Calculated properties

Within r²SCAN, Ca$_{2}$GaAlO$_{5}$ [Ima2] (remark: signs depend on the cell's orientation) is found to have a second-harmonic coefficient (d31) of -1.04 pm/V, a second-harmonic coefficient (d32) of -0.37 pm/V and a second-harmonic coefficient (d33) of 0.19 pm/V.
Zn$_{5}$Se$_{4}$S [R3m] was studied in r²SCAN (remark: signs depend on the cell's orientation), where its second-harmonic coefficient (d33) equals -23.4 pm/V, its second-harmonic coefficient (d22) equals 16.0 pm/V and its second-harmonic coefficient (d31) equals 11.0 pm/V.